Crystal	System	Method	Remark	E_ads of the molecule (negative = bound) [eV]
a-SiO2 substrate with 4.1 Si-CH3 sites per square nanometre	aniline adsorbed, 1.45 nm² of surface per supercell	optB88-vdW//r²SCAN+rVV10	not checked against measurements; one patch of a glass that a learned potential made; the slab may have a lower form	-1.04